Formula, Symmetry, System, expt., Theory, Remark, Result
orthorhombic HgGaF5, Immm, -, -, r²SCANh, -, computed direct band gap 3.683 eV
trigonal Ni2Au3CuSn6, P-31m, "biaxial ε_∥ = +1%, (0001) plane", -, PBEsol, -, cell volume per atom 19.7 Å^3/atom
tetragonal AgCuZnSiS4, I-4, -, -, TASK, -, computed direct band gap 2.309 eV
tetragonal Sc4NiIn3, P4/mmm, ferromagnetic, -, SOGGA11, -, cell volume per atom 22.3 Å^3/atom
tetragonal NbFeIr2, P4/mmm, -, -, LDA, -, cell volume per atom 13.6 Å^3/atom
orthorhombic W5Co, Cmmm, -, -, PBEsol, -, cell volume per atom 14.9 Å^3/atom
trigonal Bi2Au2Sn, P3m1, -, -, r2SCAN, -, density 11.61 g/cm^3; average nearest-neighbor distance 2.910 Å; cell parameter a 4.324 Å; c 8.221 Å; d_avg (Bi site to first-shell neighbours) 3.194 Å
Ni2AuIn, Pm-3m, -, -, LAK, doubtful: it includes the strain energy of another functional's geometry, formation enthalpy 0.06 eV/atom
tetragonal MgTlAlTe4, I-4, -, -, PBEsol, without LO-TO splitting, highest phonon wavenumber at q = 0 (without LO–TO splitting) 320 cm-1
Cs4MgCdPb2, C2/m, -, -, PBEsol, -, lowest optical phonon frequency at Γ (imaginary shown as negative) 29.47 cm-1
tetragonal PdAgGa2, P4/mmm, -, -, LDA, -, density of states within about 0.2 eV of the Fermi energy 0.323 states/eV per atom
LaRhPtSi2, P4/nmm, -, -, PBEsol, -, cell volume per atom 17.5 Å^3/atom
tetragonal Ta8Ru3Zn, P4/mmm, under an applied pressure of 12 GPa, -, HSE06, -, computed VBM–CBM gap 0.00 eV
tetragonal ordered InP0.5Sb0.5, P-4m2, -, -, PBEsol, -, lowest optical phonon frequency at Γ (imaginary shown as negative) 28.56 cm-1
tetragonal Hf3Te2, I4/mmm, "biaxial ε_∥ = -1.2%, (001) plane", -, TASK, -, computed VBM–CBM gap 0.00 eV
monoclinic C10H4F3NO2S, P2_1/c, under an applied pressure of 2 GPa, -, rVV10, doubtful, conduction-band effective mass 6.95 mₑ
orthorhombic FeCo, Pnma, -, FeCo (Pm-3m): saturation moment per atom 2.42 μB (ordered alloy), optB88-vdW, -, magnetic moment 1.98 μB per atom
TiNbSn2As2, P4mm, +3% biaxial strain in the (001) plane, -, HSE06, -, cell volume per atom 20.5 Å^3/atom
Ba2AlBiO6, Fm-3m, -, -, WC, doubtful: it includes the strain energy of another functional's geometry, formation enthalpy -2.35 eV/atom
hexagonal Bi2Si3O9, P6_3/m, "biaxial ε_∥ = -1.5%, (10-10) plane", -, r2SCAN, -, cell volume per atom 13.4 Å^3/atom
orthorhombic ordered Ba0.5Ca0.5Mg2Sb2, Cmme, -, -, PBEsol, -, formation enthalpy -0.65 eV/atom
tetragonal Cu3BiS4, I-42m, -, -, PBEsol, -, formation enthalpy -0.25 eV/atom
orthorhombic NbSnSi6C4Ge4, Amm2, -, -, optB86b-vdW, -, computed VBM–CBM gap 0.00 eV
monoclinic Sc4P2Se3, C2/m, -, -, PBEsol, -, formation enthalpy -1.46 eV/atom
NiCr2SnO6, R3, -, -, r2SCAN, -, cell volume per atom 10.4 Å^3/atom
rhombohedral LiTePSe, R3m, -, -, r2SCAN, doubtful: the gap is so narrow that the bands may be inverted, hole eff. mass (directional harmonic avg.) 0.062 mₑ
trigonal ordered Hf1.5Ti0.5CS, P-3m1, "biaxial ε_∥ = +2.4%, (0001) plane", -, r2SCAN, "doubtful: the average over energy may be far from the value at the Fermi level itself, and can even change the other way", density of states within about 0.4 eV of the Fermi energy 0.238 states/eV per atom
orthorhombic Al2GaP2As, Imm2, -, -, PET-OMat-S (machine-learned potential), -, formation enthalpy -0.51 eV/atom
orthorhombic Al2NP, Pmma, -, -, PET-MAD-S 1.6+D3(BJ) (machine-learned potential), without LO-TO splitting, highest phonon wavenumber at q = 0 (without LO–TO splitting) 770 cm-1
rhombohedral RuYF6, R-3m, -, -, PBEsol, -, magnetic moment 0.12 μB per atom
monoclinic C3H9Br2IO, C2/c, -, -, r2SCAN, "doubtful: the k-points may have missed a band edge, or a crossing of bands", conduction-band effective mass 2.07 mₑ
tetragonal HfTiAg3, P4mm, using the HfTiCu3 cell parameters, -, SCAN+rVV10, -, magnetic moment 0.09 μB per atom